crystal; space group; system; functional; nearest-neighbor In-Sb distance (charge state 0) [Å]; Δr(In) from the lattice site, q = 0 [Å]
ordered Ga₀.₅Al₀.₅Sb; P4̄m2, #115; In substituting for Ga, atomically ordered alloy; DD-RSH-CAM; 2.78; 0.01